compound & system & functional & remark & relaxation energy (charge +1, from the geometry of charge 0) [eV] & relaxation energy (charge 0, from the geometry of charge +1) [eV] \\
\hline
alpha-quartz silicon dioxide & interstitial H atom next to an O self-interstitial, spin-polarized, total moment 0 μB at charge state +1 and 1 μB at charge state 0, not the lowest-energy structure but a metastable one at charge state 0 & HSE06 hybrid DFT & a lower electronic state was found; such values missed their lab check & 3.26 & 5.15 \\